Computed values

Pd3Cd (space group Pm-3m)
functional: r2SCAN
mass per unit volume: 11.24 g/cc
nearest-neighbor distance averaged over all atoms: 2.825 Å
unit-cell edge length a: 3.996 Å
average Cd-site bond length (12 nearest neighbors): 2.825 Å

CBrN (space group Pmmn)
functional: rVV10
mass per unit volume: 2.745 g/cc
nearest-neighbor distance averaged over all atoms: 1.380 Å
unit-cell edge length a: 3.942 Å
unit cell dimension b: 5.685 Å
unit-cell edge length c: 5.717 Å
average distance from the Br site to the atoms in its nearest-neighbour shell: 1.806 Å
experiment: density 2.015 g/cm³ (293 K)

ScInSn (space group Cmcm)
functional: r2SCAN
mass per unit volume: 6.628 g/cc
nearest-neighbor distance averaged over all atoms: 3.013 Å
unit-cell edge length a: 4.284 Å
unit cell dimension b: 15.46 Å
unit-cell edge length c: 4.213 Å
average Sc-site bond length (12 nearest neighbors): 3.221 Å

Ca3MgZn2N2Bi2 (space group Pm)
functional: r2SCAN
mass per unit volume: 5.563 g/cc
nearest-neighbor distance averaged over all atoms: 2.248 Å
unit-cell edge length a: 6.979 Å
unit cell dimension b: 3.973 Å
unit-cell edge length c: 8.146 Å
conventional unit cell angle β: 107.6 degrees

IrPtNi2Si5 (space group Imm2)
functional: PBEsol
mass per unit volume: 8.475 g/cc
nearest-neighbor distance averaged over all atoms: 2.333 Å
unit-cell edge length a: 3.730 Å
unit cell dimension b: 3.796 Å
unit-cell edge length c: 17.86 Å
average Ir-site bond length (8 nearest neighbors): 2.528 Å

Y3Ru4Sb (space group R-3m)
functional: r2SCAN
mass per unit volume: 8.848 g/cc
nearest-neighbor distance averaged over all atoms: 2.781 Å
unit-cell edge length a: 4.727 Å
unit-cell edge length c: 23.07 Å
average Y-site bond length (8 nearest neighbors): 2.906 Å

Ga3N2As (space group R3)
functional: r2SCAN
mass per unit volume: 5.856 g/cc
nearest-neighbor distance averaged over all atoms: 2.049 Å
unit-cell edge length a: 6.001 Å
unit-cell edge length c: 17.03 Å
average As-site bond length (4 nearest neighbors): 2.329 Å

ErZrCo2 (space group Fm-3m), (110) in-plane biaxial strain of -1.5%
functional: PBEsol
mass per unit volume: 9.797 g/cc
nearest-neighbor distance averaged over all atoms: 2.717 Å
d_min(Co–first shell): 2.714 Å
d_max from Co to its first coordination shell: 2.780 Å
out-of-plane strain normal to (110): 1.458 %

B8N3As4Sb (space group P3m1)
functional: r2SCAN
mass per unit volume: 4.998 g/cc
nearest-neighbor distance averaged over all atoms: 1.825 Å
unit-cell edge length a: 3.173 Å
unit-cell edge length c: 20.95 Å

SrPtPb (space group P213), -1.5% biaxial strain in the (001) plane
functional: r2SCAN
mass per unit volume: 9.135 g/cc
nearest-neighbor distance averaged over all atoms: 2.844 Å
d_min(Pt–first shell): 2.685 Å
d_max from Pt to its first coordination shell: 2.689 Å
out-of-plane strain normal to (001): 1.731 %

Pt4Cd3Al (space group I4/mmm)
functional: r2SCAN
mass per unit volume: 14.52 g/cc
nearest-neighbor distance averaged over all atoms: 2.766 Å
unit-cell edge length a: 4.170 Å
average Pt-site bond length (13 nearest neighbors): 2.907 Å

α-cristobalite GeO2 (space group P41212)
functional: PBEsol
mass per unit volume: 3.899 g/cc
nearest-neighbor distance averaged over all atoms: 1.753 Å
unit-cell edge length a: 4.981 Å
unit-cell edge length c: 7.185 Å
average Ge-site bond length (4 nearest neighbors): 1.754 Å
experiment: a = 4.99, c = 7.06 Å (α-cristobalite type); GeO2 (tetragonal, P42/mnm): density 6.239 g/cm³ (298 K)

Ag3AuSb4Te4 (space group P-1), ordering with P-1 symmetry, 33% of pairs unlike
functional: PBEsol
mass per unit volume: 7.938 g/cc
nearest-neighbor distance averaged over all atoms: 2.785 Å
unit-cell edge length a: 8.696 Å
unit cell dimension b: 8.737 Å
unit-cell edge length c: 10.39 Å

In2GeS (space group Pmm2)
functional: r2SCAN
mass per unit volume: 4.990 g/cc
nearest-neighbor distance averaged over all atoms: 2.607 Å

Zn2SeTe (space group P3m1)
functional: r2SCAN
mass per unit volume: 5.467 g/cc
nearest-neighbor distance averaged over all atoms: 2.512 Å
unit-cell edge length a: 4.160 Å
unit-cell edge length c: 27.35 Å
average Zn-site bond length (4 nearest neighbors): 2.555 Å

Pb3CdTe4 (space group Amm2)
functional: r2SCAN+rVV10
mass per unit volume: 7.825 g/cc
nearest-neighbor distance averaged over all atoms: 2.993 Å
unit-cell edge length a: 9.191 Å
unit cell dimension b: 4.436 Å
unit-cell edge length c: 12.95 Å
average Te-site bond length (5 nearest neighbors): 3.161 Å

FeCo2NiPd (space group P-1), ordering with P-1 symmetry, 60% of pairs unlike
functional: PBEsol
mass per unit volume: 9.776 g/cc
nearest-neighbor distance averaged over all atoms: 2.451 Å
unit-cell edge length a: 4.396 Å
unit cell dimension b: 5.059 Å
unit-cell edge length c: 5.671 Å

VNb2Pt2S10 (space group P-3m1)
functional: r2SCAN+D3(BJ)
mass per unit volume: 5.518 g/cc
nearest-neighbor distance averaged over all atoms: 2.418 Å
unit-cell edge length a: 3.429 Å
unit-cell edge length c: 28.01 Å
average Nb-site bond length (6 nearest neighbors): 2.483 Å

NaLiWO4 (space group I-4)
functional: HSE06
mass per unit volume: 4.008 g/cc
nearest-neighbor distance averaged over all atoms: 1.894 Å
unit-cell edge length a: 5.249 Å
unit-cell edge length c: 8.355 Å
average W-site bond length (4 nearest neighbors): 1.780 Å

ordered Ga0.5Al0.5As0.5Sb0.5 (space group P2/m)
functional: r2SCAN
mass per unit volume: 4.578 g/cc
nearest-neighbor distance averaged over all atoms: 2.533 Å
unit-cell edge length a: 7.285 Å
unit cell dimension b: 4.204 Å
unit-cell edge length c: 7.353 Å
conventional unit cell angle β: 109.1 degrees

LiCrS2 (space group C2/m)
functional: PBEsol
mass per unit volume: 3.424 g/cc
nearest-neighbor distance averaged over all atoms: 2.418 Å
unit-cell edge length a: 5.818 Å
unit cell dimension b: 3.442 Å
unit-cell edge length c: 5.960 Å
conventional unit cell angle β: 90.50 degrees
experiment: LiCrS2 (ordered NiAs type, P-3m1): density 3.26 g/cm³ (X-ray density, X-ray diffraction)

ordered Sr0.5Ca0.5Sn2 (space group P2/m)
functional: r2SCAN
mass per unit volume: 5.245 g/cc
nearest-neighbor distance averaged over all atoms: 3.024 Å
unit-cell edge length a: 5.365 Å
unit cell dimension b: 4.540 Å
unit-cell edge length c: 7.832 Å
conventional unit cell angle β: 90.24 degrees

NbCo2Cu (space group I4/mmm)
functional: PBEsol
mass per unit volume: 9.472 g/cc
nearest-neighbor distance averaged over all atoms: 2.523 Å
unit-cell edge length a: 3.817 Å
average Nb-site bond length (12 nearest neighbors): 2.582 Å

Bi3SbTe6 (space group R3m)
functional: r2SCAN+rVV10
mass per unit volume: 7.276 g/cc
nearest-neighbor distance averaged over all atoms: 3.085 Å
unit-cell edge length a: 4.372 Å
unit-cell edge length c: 62.62 Å
average Sb-site bond length (6 nearest neighbors): 3.103 Å

CaNi2Pd2Al6 (space group Amm2)
functional: r2SCAN
mass per unit volume: 5.133 g/cc
nearest-neighbor distance averaged over all atoms: 2.527 Å
unit-cell edge length a: 3.934 Å
unit cell dimension b: 7.091 Å
unit-cell edge length c: 12.35 Å
average distance from the Al site to the atoms in its nearest-neighbour shell: 2.750 Å

In2AlB2N5 (space group R3m)
functional: r2SCAN
mass per unit volume: 5.487 g/cc
nearest-neighbor distance averaged over all atoms: 1.739 Å
unit-cell edge length a: 3.078 Å
unit-cell edge length c: 38.55 Å
average Al-site bond length (4 nearest neighbors): 1.875 Å

Fe7InCN (space group P4/nmm)
functional: PBEsol
mass per unit volume: 8.384 g/cc
nearest-neighbor distance averaged over all atoms: 2.021 Å
unit-cell edge length a: 5.303 Å
unit-cell edge length c: 7.491 Å

MnCoF6 (space group R-3)
functional: PBEsol
remark: not the ground state
mass per unit volume: 3.917 g/cc
nearest-neighbor distance averaged over all atoms: 1.845 Å
unit-cell edge length a: 5.061 Å
unit-cell edge length c: 13.06 Å
average Co-site bond length (6 nearest neighbors): 1.962 Å

NbCrMo2C2N2 (space group P-3m1)
functional: r2SCAN
mass per unit volume: 8.080 g/cc
nearest-neighbor distance averaged over all atoms: 2.139 Å
unit-cell edge length a: 2.870 Å
unit-cell edge length c: 22.41 Å
average Nb-site bond length (6 nearest neighbors): 2.231 Å

TlAlPAs (space group I4_1md)
functional: r2SCAN
mass per unit volume: 6.730 g/cc
nearest-neighbor distance averaged over all atoms: 2.549 Å
unit-cell edge length a: 5.436 Å
unit-cell edge length c: 11.27 Å
average Tl-site bond length (6 nearest neighbors): 2.871 Å

HfRh4Cu2Si (space group P4/mmm)
functional: r2SCAN
mass per unit volume: 11.37 g/cc
nearest-neighbor distance averaged over all atoms: 2.567 Å
unit-cell edge length a: 4.170 Å
unit-cell edge length c: 6.258 Å
average distance from the Cu site to the atoms in its nearest-neighbour shell: 2.718 Å

Ge6S2SeTe3 (space group C2/m)
functional: r2SCAN
mass per unit volume: 5.688 g/cc
nearest-neighbor distance averaged over all atoms: 2.797 Å
unit-cell edge length a: 7.022 Å
unit cell dimension b: 12.15 Å
unit-cell edge length c: 6.981 Å
conventional unit cell angle β: 109.6 degrees